Calculated properties

Within PBEsol, a neutral missing iodine atom (site 4 of 4) in Au1 I7 Pb2 (P-1, #2) (vs. pure elements, 30 atoms/cell) is found to have a formation energy of 1.3 eV. Within r²SCAN, a neutral K vacancy in K2ZrTaO6 (Fm-3m) (30-atom cell, from the pure elements) is found to have a formation energy of 5.3 eV. A neutral Au-on-Cu antisite (site 1 of 5) in AuCu5Sn3Bi3 (P3m1) (36-atom cell, from the pure elements) was studied in vdW-DF-C09 (remark: doubtful: it includes the strain energy of another functional's geometry), where its formation energy equals -0.2 eV. Within HSE06, a neutral missing nickel atom (next to 7 Fe, 4 Ni and 1 Si) in Fe5 Ni6 Si1 (C2/m, #12) (vs. pure elements, 24 atoms/cell) (remark: doubtful: it includes the strain energy of another functional's geometry) is found to have a formation energy of 1.8 eV.